At the HSE06 level, a vacancy–Sn defect pair (V_Si–Sn_Si) in silicon (charge -1, spin 1/2, about C2h symmetry, nucleus: Si with 3 Si at 2.34 to 2.40 Å and 1 Sn at 2.84 Å, with the most spin, mean of 4 alike) (remark: sensitive to the k-mesh) shows a spin density integrated over the atom's Voronoi cell of 0.170 electrons, a s-projected spin magnetization within the atom's PAW sphere of 0.017 electrons and an integrated p spin density inside the atomic PAW sphere of 0.061 electrons.